Simulation summary

SevenNet-l3i5 (machine-learned potential) run on rhombohedral Mg4Co2NiZn in R-3m, #166 finished: bulk elastic modulus = 74 GPa
PET-OMat-S (machine-learned potential) run on tetragonal Ni2Al3 in I4/mmm, #139, uniaxial strain ε = +1.2% along [100] finished: E_strain = 0.186 meV atom⁻¹, uniaxial stress (tension positive) = 0.397 GPa
r²SCAN run on rhombohedral CsSbSeTe in R3m, #160 finished: average volume per atom = 36.3 Å3/atom
HSE run on CaFeOTe in P21/m, +1% biaxial strain in the (001) plane finished: computed E_gap = 2.59 eV
r²SCAN run on InScO3 in R3m finished: average volume per atom = 12.9 Å3/atom
HSE run on K2LiGaF6 in Fm-3m, at 7.5 GPa finished: average volume per atom = 11.5 Å3/atom
SCAN run on orthorhombic RuNiCu in Imm2, #44, at 2.5 GPa finished: electronic DOS in a window of about ±0.2 eV centered on the Fermi energy = 1.322 states/eV per atom, Fermi-surface average of v_F = 2.234 10⁵ m/s
HSE run on trigonal Fe2N in P-3m1, #164 finished: net spin moment = 2.16 μ_B/atom; vs observed: Fe2N (ζ, Pbcn): saturation moment per atom = 0.033 μB (0 K)